Computed values

* 4H-SiC (space group P63mc), Au on Si's site, 4H polytype, charge 0, spin 3/2, on the hexagonal site of Si, about C3v symmetry, nucleus: C with 4 Si at 1.87 to 1.89 Å, 4.77 Å from the atom with the most spin, mean of 6 alike: HSE06 isotropic ¹³C hyperfine coupling constant 4.70 MHz, dipolar part of the ¹³C hyperfine interaction, (A∥ − A_iso)/2 1.54 MHz, Voronoi spin population of the atom 0.039 electrons, s-orbital spin population in the atom's PAW sphere 0.003 electrons, site-projected net spin of p character (PAW sphere) 0.024 electrons
* gas-phase abstraction W((CH3)3CN)2(N(CH3)2)2 + CH3 → W((CH3)3CN)2(CH3NCH2)(N(CH3)2) + CH4: ωB97X-D3(BJ) activation entropy at 298 K and 1 bar relative to the separated reactants on the doublet surface -144.0 J/(mol K), ZPE contribution to ΔH‡ relative to the separated reactants on the doublet surface -1.6 kJ/mol
* cubic indium monophosphide (space group F-43m, No. 216), vacancy-nitrogen pair (V_P–N_P), in the lowest form on its migration path: r²SCAN (remark: a rival form or path lies close; this method missed its lab check) trace of the relaxation volume tensor for q = -1, E_F at the VBM -48.2 Å3, relaxation volume (charge state -1, electron reservoir at the CBM) -61.8 Å3
* bare bixbyite In2O3(111), recoil ejection of O from the surface, kick 50° from the outward normal at a random open azimuth to the O atom, which has 3 O-In bonds to the surface and is outermost, 1.78 nm² cell at 0 K: HSE06 on r²SCAN geometries (remark: not checked against measurements; not converged with the k-mesh) unrelaxed binding energy of O (cost of removal as a neutral atom, all atoms fixed) 5.80 eV
* Ga-Zn-O in the amorphous phase (Ga:Zn at. ratio 5:1), O atom (bonded to 2 Ga and 1 Zn; 2.67 Å from the defect) at an O vacancy (charge 0; the missing O was bonded to 2 Ga and 1 Zn; nearest metals Ga at 1.6 Å, Ga at 1.6 Å, Zn at 2.3 Å, Ga at 2.9 Å and Ga at 3.2 Å): r²SCAN (remark: not checked against measurements; a learned potential made the glass; with the core hole its sign may differ) initial-state O 1s binding energy relative to the average for oxygen in the defect-free film 0.07 eV, ΔE_B(O 1s, initial state) with respect to the same site in the defect-free cell -0.03 eV
* gaseous BMe2(SiMe3), name: dimethyl(trimethylsilyl)borane: ωB97M-V without VV10//ωB97X-D3(BJ) dipole moment μ 0.36 D
* one H atom on free-standing monolayer 1H-WSe2 lacking two Se atoms, one from each face and as near each other as possible, at the transition state for passing through: rev-vdW-DF2 on r²SCAN+rVV10 geometries total magnetic moment μ_tot (spin contribution) 1 μ_B
* a-InGaZnO4 model prepared by cooling at 270 K/ps, O atom (bonded to 3 In and 1 Zn; 3.42 Å from the defect) at an O vacancy (charge +2; the missing O was bonded to 1 In and 2 Ga; nearest metals Ga at 2.0 Å, In at 2.1 Å, In at 2.8 Å, Ga at 3.0 Å and Ga at 3.1 Å): r²SCAN (remark: such values missed their lab check; a learned potential made the glass) nuclear quadrupole coupling constant C_Q of ¹⁷O -1.03 MHz, EFG asymmetry parameter η 0.43
* interstitial O in amorphous Ga-Zn oxide (Ga:Zn = 1:5), at a site where it rests at charge 0 as a peroxide ion, with O bonded to Zn at 2.02 Å, Zn at 2.03 Å, Zn at 2.10 Å, and O bonded to Zn at 1.96 Å, Zn at 2.16 Å, Fermi level at the conduction band minimum, against ½O2: DD-PBE0 (remark: a learned potential made the glass; not checked against measurements, and a related check on crystals missed; one site in one model; a lower form exists; includes a lasting rearrangement of the glass) energy of formation for charge state -2 -2.16 eV
* aqueous [Ru(CH2N5)(CH3N5)(OH)2(H2O)2], octahedral, doublet, ligand bound by 2 ring N, protonated at ring N; ligand, in any protonation state: 5-aminotetrazolate: ωB97M-V/SMD//B3LYP-D4 with no outer waters highest occupied MO energy -8.224 eV, E_LUMO (possibly a diffuse state) 0.084 eV, ΔE_solv (continuum model) -185.0 kJ/mol, molecular dipole moment 9.17 D
* bimolecular surface step from Al(CH3CH(CH2)CH3)2* + RuF5* to Al(CH3CH(CH2)CH3)2F* + RuF4* on RuAl(100) terminated by Al atoms: optB88-vdW//rev-vdW-DF2 (remark: the same calculation in rev-vdW-DF2 missed its lab check; a lower minimum lies just before the saddle; only an estimate, as no saddle converged) activation energy E_a (reference: reactants adsorbed separately) 0.16 eV
* an intermediate of the gas-phase ligand exchange Ni(CH2CHCH2)Cp + SiF4 → NiCpF + SiF3CH2CHCH2, singlet, with both the old and the new bonds: ωB97M-V//ωB97X-D3(BJ) (remark: not checked against measurements) H − H(separated reactants) at 298 K 53.6 kJ/mol
* clean (110) surface of tungsten, Si atom (bonded to 4 Cl) of intact adsorbed SiCl4, coverage 0.88 per nm²: r²SCAN ΔSCF on r²SCAN+rVV10 geometries (remark: not checked against measurements; at best metastable, as a reacted form is lower) E_B(Si 2p3/2) + Φ(adsorbate-free surface) − E_B(Si 2p3/2 of Si bonded to 4 Cl in gas-phase SiCl4) -2.00 eV, Si 2p3/2 binding-energy shift excluding final-state relaxation, with the pre-adsorption surface work function added (reference: Si bonded to 4 Cl in gas-phase SiCl4) 1.29 eV, final-state (FS) term of the Si 2p3/2 CLS (ref. Si bound to 4 Cl in SiCl4 gas, adsorbate-free surface WF added) -3.29 eV
* Ga-Zn-O in the amorphous phase (Ga:Zn at. ratio 2:1), Ga atom (neighbours O at 1.91, 1.92, 2.11 and 2.17 Å; H at 1.54 Å; nearest metal Ga at 2.83 Å; 1.54 Å from the defect) at an O vacancy with one H 2.6 Å away (charge -1; as H on metal; the missing O was bonded to 3 Ga; the metals nearest to the vacant site are Ga at 1.4 Å, Ga at 1.6 Å, Ga at 2.2 Å, Ga at 3.4 Å and Zn at 3.4 Å): LAK ΔSCF on r²SCAN geometries (remark: not checked against measurements; a learned potential made the glass; metals trap two of the electrons; without the cell's charged background, about 0.2 eV higher per unit of positive charge) Ga 2p binding energy relative to the average for gallium in the defect-free film 0.08 eV
* reaction Al(acac)I* → Al(acac)* + I* on Al/Cu-terminated θ-CuAl2(101), acac: acetylacetonate: rev-vdW-DF2 (remark: this method puts whole depositions too far uphill) ΔE_r (each adsorbed species calculated separately) 0.37 eV
* OH-terminated α-Al2O3(0001) with 15.3 bridging OH nm⁻², band of the antisymmetric Mo-F stretch of F bonded to Mo (one mode per cell) at the reacting site after the step O-H* + O-MoF5* → (O)2MoF4* + HF (earlier: MoF6 binds at O-H and loses F as HF), 1.4 nm² cell: r²SCAN+rVV10 (remark: the product may have lower forms) mean length of the bonds involved in the stretch 1.926 Å, bond-projected interatomic force constant in Cartesian coordinates 14.1 eV/Å²
* diamond cubic Si (space group Fd-3m), Au on Si's site next to Ga on Si's site, net spin 2 μB at charge 0 and 1 μB at charge -1: HISS (remark: the spin is unsure; such values missed their lab check) vertical emission energy for radiative capture of an electron by the defect in charge state 0 0.43 eV, vertical photoionisation energy for electron release from charge state -1 0.76 eV, vertical emission energy for radiative hole capture at charge state -1 0.66 eV, vertical optical ionization energy, hole to the valence band, initial charge state 0 0.99 eV
* Ru (elemental ruthenium) (space group P63/mmc, No. 194), solute element Mn at the (0001)-oriented free surface, unreconstructed, with the B step (close-packed, with a triangular microfacet), on the vicinal (01-19) surface with terraces 10.5 Å wide on average, between A and B steps in turn, one Mn per 8.1 Å of step, with Mn as an adatom on the terrace, in an fcc hollow: PBEsol (remark: not checked against measurements; on a coarse k-mesh) E − E(adatom at its most stable terrace site) 0.16 eV
* F-covered SiO2(0001) (α-quartz, 9.7 F/nm²), etch step (*O)SiF3 + *Si-F → *O-*Si + SiF4(g) (SiF4 leaving, with a neighbour's F; once the site has reacted with 1 HF), 1.44 nm² cell: r²SCAN+rVV10 (remark: not checked against measurements) reaction energy to the pre-desorption adsorbed state 2.37 eV
* theta-TaN(0001) terminated by Ta, ordered monolayer of the thiol C12H26S (R-SH → RS* + ½ H2, R = dodecyl), 4.48 molecules per nm², 1 per cell: r²SCAN+rVV10 on rev-vdW-DF2 geometries (remark: not checked against measurements) φ (uncoated substrate) 5.25 eV
* MgAl2O4 (magnesium aluminium oxide) (space group Fd-3m, No. 227), spinel structure, in shear on (111) along [-1-12], other stresses relaxed: PBEsol Cauchy shear stress at 21% shear strain 16.7 GPa
* fluorinated monoclinic HfO2(-111), with 18.3 F per nm², one impact of a neutral 25 eV Ne atom, incident along the normal, aimed at a point 0.1 Å from the highest Hf atom, on a line that passes 0.54 Å from F 1.8 Å above the top and 0.10 Å from Hf at the top, slab at 0 K, at the moment of the greatest force on the projectile: r²SCAN (remark: not checked against measurements; one trajectory, not a mean) potential energy U, with U = 0 for the slab at rest and the projectile infinitely far away 10.62 eV
* amorphous In-Ga-Zn-O (In:Ga:Zn = 1:3:6), In atom (bonded to 5 O at 2.06 to 2.18 Å), defect-free, quenched sample 7: r²SCAN (remark: such values missed their lab check, which had only other elements; a learned potential made the glass; the sign means little, as η is near 1) ¹¹⁵In NMR quadrupolar coupling parameter C_Q 84 MHz, EFG asymmetry parameter η 0.98
* single Ti atom on unsupported pristine trigonal-prismatic (1H) monolayer WSe2 at 2% equibiaxial tensile strain, at the transition state for passing through: r²SCAN+rVV10 energy cost of deforming the sheet 5.09 eV
* ZnEt2 adsorbed on hydroxylated monoclinic ZrO2(001), with 7.5 bridging OH per nm², coverage 0.93 per nm², intact: r²SCAN+rVV10 length of the shortest adsorbate-to-surface Zn-O bond 2.18 Å, maximum adsorption-induced Zn–C bond length change 0.052 Å
* Mg-doped polar orthorhombic HfO2 (Pca2₁) with Mg on 6.25% of cation sites and charge-compensating vacancies on 3.12% of O sites, clamped to the polar phase's (111) plane at +2% biaxial strain, in its own lowest orientation, one quasi-random Hf30Mg2O62 cell: LDA (remark: not checked against measurements) film energy relative to the polar orthorhombic phase (Pca2_1) film -1.4 meV per formula unit
* β-Si3N4(0001) with 6.0 NH2 and 6.0 NH per nm², etch step (*N)2(*NH)SiF + HF(g) + H2O(g) → (*N)2SiF2···*NH2 + H2O(g) (HF adding across the Si-N back bond (to *NH), with H2O as the proton's relay; biaxially strained by -2%), 1.44 nm² cell: transition-state theory on rev-vdW-DF2//r²SCAN+rVV10 (remark: r2SCAN+rVV10 missed its lab check on barriers; other bonds change too; the products lie above the transition state) log₁₀ of the surface reaction rate constant k (s⁻¹) from the adsorbed state at 25 °C -9.6, log₁₀ of the surface reaction rate constant k (s⁻¹) from the adsorbed state at 250 °C -0.2, log₁₀ of the surface reaction rate constant k (s⁻¹) from the adsorbed state at 600 °C 4.7
* hydroxylated bixbyite Y2O3(111) (3.1 bridging OH/nm²) after adsorption of 0.5 HCl/nm², reaction HCl(g) → HCl(surface, split or whole), 1.94 nm² cell: RPBE//r²SCAN+rVV10 (remark: not checked against measurements) integral reaction energy at this coverage, averaged from zero coverage -2.18 eV
* amorphous Y2Si2O7, one Kr atom, at one cell's bottleneck, in a ring of 2 Y, 3 Si and 5 O atoms, centred 1.69 Å from the nearest atom of the undisturbed glass, closest contact Kr to O 2.53 Å, at the transition state: r²SCAN+rVV10 (remark: a learned potential made the glass; bonds of the glass change) largest harmonic wavenumber of the guest species with the host immobilized 220 cm-1, 2nd highest harmonic frequency of the guest (host atoms fixed) 150 cm-1
* an O vacancy in amorphous Ga-Sn-Zn oxide (Ga:Sn:Zn = 1:2:4), mean over sites: HISS + transition-state theory with r²SCAN prefactors (remark: a learned potential made the glass; not checked against measurements) log10 k_hop(100 °C) in s⁻¹, minimum-E_m vacancy jump, vacancy charge +2 3.6, log10 k_hop(250 °C) in s⁻¹, minimum-E_m vacancy jump, vacancy charge +2 6.3, log10 k_hop(400 °C) in s⁻¹, minimum-E_m vacancy jump, vacancy charge +2 7.9
* vapor-phase ligand redistribution PtCl2(CO)2 + Al(N(CH3)2)3 → Pt(N(CH3)2)Cl(CO)2 + Al(N(CH3)2)2Cl: ωB97M-V//ωB97X-D3(BJ) (remark: not checked against measurements) ΔH_r(T = 298 K) 0.6 kJ/mol, molar Gibbs energy change on reaction at 100 °C and a pressure of 1 bar -4.5 kJ/mol, molar Gibbs energy change on reaction at 200 °C and a pressure of 1 bar -5.7 kJ/mol, molar Gibbs energy change on reaction at 300 °C and a pressure of 1 bar -6.9 kJ/mol, molar Gibbs energy change on reaction at 400 °C and a pressure of 1 bar -8.1 kJ/mol
* polar orthorhombic (Pca21) Hf0.25Zr0.75O2 with Ga on 6.25% of the cation sites and compensating vacancies on 1.56% of the O sites, stress-free, one quasi-random Zr23Hf7Ga2O63 cell: r²SCAN+rVV10 (remark: not checked against measurements) mean optical dielectric constant 4.91